{"formula": "near-interface Ge vacancy in SiO2/Si0.75Ge0.25(001) (Si0.75Ge0.25 pseudomorphic to Si)", "case": "2.1 Å into the Si0.75Ge0.25 from interface 1, at a site bonded to 1 Ge + 3 Si", "xc": "DFT (r2SCAN)", "remark": "one site in one model; a metastable level in HSE06; the defect moves or rebonds away from this site; includes a wider rearrangement of the stack; a lower state of another sort isn't counted; the same calculation in HSE06 missed its lab check", "defect transition level (0/-1) above EV of Si0.75Ge0.25 [eV]": 0.47}